DFT results

[r²SCAN] NbNi3 contact on ZnO(10-10): interfacial energy = 0.97 J/m²
[a dielectric-dependent hybrid + SOC] junction between SrTiO3 and BaTiO3 grown on NdScO3(001): valence-band offset (SrTiO3 minus BaTiO3) = 0.000 eV, theoretical bandgap of SrTiO3 = 3.332 eV, theoretical bandgap of BaTiO3 = 3.153 eV; vs observed: the interface of SrTiO3 with BaTiO3: valence band offset 0 eV (in size)
[r²SCAN+rVV10] AgGaSe2(110)/ScVO4(101) interface: work of separation = 0.50 J/m², shortest interfacial contact distance = 1.97 angstrom, interface dipole barrier = 0.75 eV
[r²SCAN+rVV10 with HSE06 band edges] I4/m Ti5Te4(110) on R-3c Ga2O3(01-12) (remark: this method failed a lab check: a barrier's change between two metals on one substrate): n-type Schottky barrier = 0.28 eV, p-type Schottky barrier = 4.35 eV
[r²SCAN with HSE06 band edges] PtGe contact on Ge(100): n-type Schottky barrier = 0.77 eV, p-type Schottky barrier = -0.12 eV
[r²SCAN] TiSi(001)/Si(111) interface with As substituted for Si, 0.49×10¹⁴ per cm² (remark: the contact is strongly strained; an idealized interface; this method failed its lab check): segregation energy relative to bulk silicon = -1.11 eV, impurity segregation energy (interface minus bulk TiSi) = -0.69 eV
[r²SCAN] ScGe contact on c-BN(110): interfacial energy = 2.39 J/m²
[r²SCAN] P substituting for Si at the Si(001)/SiO2 interface (abrupt model), 0.84×10¹⁴ per cm² (remark: includes band bending; an idealized interface; this method failed its lab check): dopant-induced potential step at the SiO2/Si interface (positive when SiO2 bands rise relative to Si) = -0.43 eV
[r²SCAN+rVV10 with HSE06 band edges] SrHfO3(001) contacted by TmIn3(110) (remark: this method failed a lab check: a barrier's change between two metals on one substrate; 4f levels left out): n-type Schottky barrier = 1.19 eV, p-type Schottky barrier = 4.56 eV
[r²SCAN+rVV10 with HSE06 band edges] Ga2AsP(100) [zincblende (110)]/BeS(110) heterojunction: valence-band offset (Ga2AsP minus BeS) = 1.90 eV, conduction-band offset (Ga2AsP minus BeS) = -0.41 eV
[r²SCAN+rVV10] BaAg5(10-10)/monoclinic ZrO2(110) interface: shortest interfacial contact distance = 2.58 angstrom, interface dipole barrier = -0.06 eV
[r²SCAN+rVV10 with HSE06 band edges] Sn(100) on ZrSiO4(100) (zircon structure): n-type Schottky barrier = 1.95 eV
[r²SCAN+rVV10 with HSE06 band edges] NaMgF3(101)/KLaO2(10-14) heterojunction: valence-band offset (NaMgF3 minus KLaO2) = -3.36 eV, conduction-band offset (NaMgF3 minus KLaO2) = 1.12 eV
[r²SCAN+rVV10] rock salt-type NaCl(001) covered by W(110) (remark: this method failed a lab check: a work of adhesion's change between two substrates): work of separation = 0.42 J/m², work of adhesion (capped at twice the metal surface energy) = 0.42 J/m², contact angle θ = 153 deg
[r²SCAN+rVV10] In2O3(01−12) (corundum type) covered by Au(111) (remark: this method failed a lab check: a work of adhesion's change between two substrates): work of separation = 1.27 J/m², work of adhesion (capped at twice the metal surface energy) = 1.27 J/m², contact angle θ = 88 deg
[r²SCAN+rVV10] Tl(0001)/SnS(100) interface (remark: this method failed a lab check: work of separation): work of separation = 0.51 J/m²
[r²SCAN+rVV10] Fm-3m NdS(100) on Pm-3m NiAl(110): work of separation = 1.75 J/m², shortest interfacial contact distance = 2.76 angstrom, contact potential difference (CPD) = -2.47 eV
[r²SCAN+rVV10] BeSe(110)/MnO2(100) interface: work of separation = 1.58 J/m², shortest interfacial contact distance = 1.54 angstrom, interface dipole barrier = -1.20 eV
[r²SCAN with HSE06 band edges] TiSi contact on Si(110), with O segregated at the interface (remark: this method failed its lab check): n-type Schottky barrier = 0.42 eV, p-type Schottky barrier = 0.70 eV
[r²SCAN+rVV10] AgI(110)/CuInTe2(110) interface: work of separation = 0.58 J/m², shortest interfacial contact distance = 2.67 angstrom, interface dipole potential step = 0.31 eV
[r²SCAN] Ru3Nb/a-ZrO2 stack (remark: a learned potential made the glass): work function of the separated electrode = 4.239 eV, unrelaxed W_sep = 2.511 J/m²
[r²SCAN+rVV10] TiTc(110)/FeP2(010) interface: shortest interfacial contact distance = 2.24 angstrom, interface dipole barrier = -0.62 eV
[r²SCAN+rVV10] wolframite-type MgWO4(010) covered by Ir(111) (remark: this method failed a lab check: a work of adhesion's change between two substrates): work of separation = 0.87 J/m², work of adhesion (capped at twice the metal surface energy) = 0.87 J/m², contact angle θ = 134 deg
[r²SCAN+rVV10 with HSE06 band edges] 1L HfS2/PtTe2 interface (remark: this method failed a lab check: a barrier's change between two contacts, against spectra): n-type Schottky barrier = 0.247 eV, p-type Schottky barrier = 1.806 eV
[r²SCAN] Ta3B4 contact on ZnO(10-10): interfacial energy = 1.99 J/m²
[r²SCAN+rVV10] CuInSe2(110)/GaAs(110) heterojunction (remark: this method missed its lab check): conduction-band offset (CuInSe2 minus GaAs) = -0.81 eV
[r²SCAN+rVV10] PtCoO2(0001)/rhombohedral Al2O3(0001) interface: shortest interfacial contact distance = 2.34 angstrom, interface dipole barrier = 2.83 eV
[r²SCAN+rVV10 with HSE06 band edges] cubic ZrO2(110) contacted by Ta5Ge3(110) (remark: this method failed a lab check: a barrier's change between two metals on one substrate): n-type Schottky barrier = 1.04 eV, p-type Schottky barrier = 3.95 eV
[r²SCAN+rVV10 with HSE06 band edges] R-3 CaSnF6(11-20) on I41/amd YPO4(110): valence-band offset (CaSnF6 minus YPO4) = -2.70 eV, conduction-band offset (CaSnF6 minus YPO4) = -2.60 eV
[r²SCAN] largely disordered Al3Cu/a-ZrO2 stack, interfacial oxygen 2 nm⁻² (remark: a learned potential made the glass): work function of the separated electrode = 4.420 eV, unrelaxed W_sep = 2.701 J/m²
[r²SCAN+rVV10 with HSE06 band edges] monolayer PbI2 on PtTe2 (remark: this method failed a lab check: a barrier's change between two contacts, against spectra): p-type Schottky barrier = 2.438 eV
[r²SCAN+rVV10] Ia-3 Lu2O3(110) on Fm-3m PbS(110): work of separation = 0.82 J/m², shortest interfacial contact distance = 2.26 angstrom, interface dipole barrier = -1.02 eV